Computed values

PBEsol run on As1 Bi1 Sb2 U2 in P-4m2 finished: density of states within about 0.4 eV of the Fermi level = 2.158 states/eV per atom, spin polarisation near the Fermi level = 74.98 %, largest spin moment on one atom = 1.715 μB, energy of mixing from USbBi and USbAs in the P4/nmm structure = 18.71 meV/atom
HISS run on Ir1 Mo1 O6 in P4/mnc, Os_{Ir}, 1-in-4 replacement finished: density of states within about 0.4 eV of the Fermi level = 0.071 states/eV per atom
v2-sregTM run on RhAsTe in P21/c finished: density of states within about 0.4 eV of the Fermi level = 0.134 states/eV per atom
r2SCAN run on Co1 P2 Sr1 V1 in I-4m2 finished: density of states within about 0.4 eV of the Fermi level = 0.588 states/eV per atom, spin polarisation near the Fermi level = -12.12 %, largest spin moment on one atom = 1.252 μB
PBEsol run on Hf3 Ti2 W1 in Cmmm finished: density of states within about 0.4 eV of the Fermi level = 1.531 states/eV per atom
BEEF-vdW run on NbFe2Pd in P4/mmm, neutral Nb-on-Fe antisite, 32-atom cell finished: density of states within about 0.4 eV of the Fermi level = 0.897 states/eV per atom, spin polarisation near the Fermi level = -53.55 %, net spin moment of the cell = 22.03 μB, largest spin moment on one atom = 2.076 μB
r2SCAN run on Hf6 N5 in C2/m, V_{N}^{0} (site 2 of 3), 33-atom simulation cell finished: density of states within about 0.4 eV of the Fermi level = 0.351 states/eV per atom
HSE06 run on Cu1 Mg1 Sb1 in Cmc21, Bi_{Sb}, 1-in-8 replacement finished: density of states within about 0.4 eV of the Fermi level = 0.093 states/eV per atom